First-principles data

[r2SCAN+SOC] SmAgPb (P63mc), electrons (remark: The undoped crystal's own electrons and holes change the coefficient by 10 μV/K or more up to 10²¹ per cm³ at 300 K, up to 10²¹ at 600 K and up to 10²¹ at 900 K, and the second set's often at heavier doping and lower temperature too. Those values hang on the overlap, and on giving electrons and holes the same relaxation time. r2SCAN can close a real gap. In the DFT code and without spin-orbit coupling, HSE06 gives these bands no gap): maximum PF/τ at 300 K = 3.0 ×10¹⁰ W/(m K² s), maximum PF/τ at 600 K = 10 ×10¹⁰ W/(m K² s), maximum PF/τ at 900 K = 16 ×10¹⁰ W/(m K² s)
[DFT (r2SCAN)] Na3Sr2TaO6 (C2/m), absolute temperature 300 K: lattice thermal conductivity κL = 4.6 W/m·K, phonon thermal conductivity of the isotopically pure crystal = 4.6 W/m·K, lattice thermal conductivity including grain-boundary scattering (100 nm grains) = 2.9 W/m·K, phonon thermal diffusivity Dph = 1.9 mm²/s, isochoric heat capacity Cv = 2.43 MJ/(m³ K), heat-capacity-weighted mean anharmonic linewidth relative to frequency (%) = 3.3
[DFT (r2SCAN)] Ti(SO4)2 (R3): C11 = 74.3 GPa, C12 = 20.9 GPa, C13 = 40.5 GPa, C33 = 74.9 GPa, C44 = 36.0 GPa, C14 = -7.6 GPa
[r2SCAN+rVV10 and r2SCAN] Pd(SO4)2 (C2/m): conduction-band Fröhlich electron–phonon coupling constant = 2.10, stabilisation energy of the electron polaron = 162 meV, m*_pol (electron) = 5.1 m₀, mean energy of the longitudinal polar phonons = 77 meV
[r2SCAN+rVV10] ordered GeSe0.5S0.5 (Pmc21): specific heat cv at 298 K = 0.367 kJ/(kg K)
[DFT (r2SCAN)] SrZnAsF (P4/nmm): average frequency weighted by the Sr partial VDOS = 126 cm^-1, average frequency weighted by the Zn partial VDOS = 130 cm^-1, average frequency weighted by the As partial VDOS = 152 cm^-1, average frequency weighted by the F partial VDOS = 252 cm^-1
[r2SCAN and PBEsol+U] wurtz-kesterite Li2CoSnS4: position of the strongest infrared absorption band = 341 cm^-1, integrated intensity of the strongest infrared absorption band = 412 km/mol, sum of IR intensities = 2368 km/mol, highest LO frequency of the IR-active modes = 410 cm^-1
[HSE06+SOC] K3As (P63/mmc), p-type transport (remark: The holes are so heavy that they may hop rather than move in bands, which the calculation assumes): thermopower S with 1e+18 carriers/cm³ at 600 K = 223 μV/K, thermopower S with 1e+19 carriers/cm³ at 600 K = 650 μV/K, thermopower S with 1e+20 carriers/cm³ at 600 K = 462 μV/K, thermopower S with 1e+21 carriers/cm³ at 600 K = 262 μV/K